Computed values

With PBE, we obtain for a (11-20) film of GaAlPSb (about 8 Å thick (on the ordered crystal's own axes)) an EA of 3.88 eV.